Bi2 Mg1 Ni2 Zr1 [I-42d], (110) surface plane, 8.7 Å thick layer; DFT-HSE06; electron affinity χ 3.7 eV
Fe2 Ni3 [C2/m]; DFT-r2SCAN; average bond length from Fe to its 12 closest atoms 2.506 Å
Ca3 Ga8 Ni3 [P-1], Zn-on-Ga substitution (Zn<sub>Ga</sub>) (7-fold site), site fraction 1/16; DFT-PBEsol; substitution energy E<sub>sub</sub> 0.4 eV
Hf2 S2 Se4 Ti1, Bi-on-S substitution (Bi<sub>S</sub>) in a sheet, site fraction 1/6; r2SCAN+rVV10+SOC (remark: doubtful); E<sub>vac</sub> − E<sub>F</sub> 5.4 eV
HfNi2B2 [I4/mmm], (100) surface, 8.5 Å film; HSEsol (remark: doubtful: it includes the strain energy of another functional's geometry); surface formation energy 3.5 J m-2
Ge2 Sr1 Zn2 [P4/nmm], (100) surface plane, 6.5 Å thick layer; DFT-r2SCAN; surface formation energy 0.8 J m-2
In1 S6 Ti3 [R-3], neutral In vacancy (V<sub>In</sub>), 40-atom supercell, referenced to the pure elements; DFT-HSE06 (remark: doubtful: it includes the strain energy of another functional's geometry); E<sub>form</sub> 0.2 eV
Au2 In1 Ni2 [C2/c], Sn-on-In substitution (Sn<sub>In</sub>), site fraction 1/6; MACE-MPA-0 (machine-learned potential); substitution energy E<sub>sub</sub> -0.2 eV
Nb5 Ru3 [P4/mmm]; DFT-PBEsol; lowest ω<sub>opt</sub>(Γ) (< 0 if imaginary) 65.16 cm-1
Ge1 O6 Sr2 Zr1 [Fm-3m], Al-on-Ge substitution (Al<sub>Ge</sub>), site fraction 1/4; DFT-r2SCAN (remark: doubtful); total magnetization of the cell 0.330 μ_B; maximum local spin moment 0.030 μ_B
B19 MoPt; DFT-r2SCAN; electronic DOS in a window of about ±0.2 eV centered on the Fermi energy 0.656 states/eV per atom; average Fermi velocity 4.004 10⁵ m/s
Co1 O2 Pt1 [R-3m], Cu-on-Pt substitution (Cu<sub>Pt</sub>), site fraction 1/7; DFT-PBEsol; substitution energy E<sub>sub</sub> 0.2 eV